Simulation summary

crystal; symmetry; theory; result
NiWMoAl; #216; DFT-PBEsol; "lowest optical phonon at the zone centre (negative if imaginary) 176.9 cm⁻¹; electron-phonon coupling constant λ 0.434; electrons' mean free path at 300 K 3.477 nm"
YGaN2; #115; DFT (r2SCAN); hole mass (harmonic mean over directions) 1.414 m_e